First-principles data

electron-impact fragmentation of YBr₂(NH₂) gas into the positive ion YBr₂⁺ and the negative ion NH₂⁻ / r2SCAN-D4//ωB97X-D3(BJ) (remark: not checked against measurements) / thermochemical threshold energy at 0 K 10.16 eV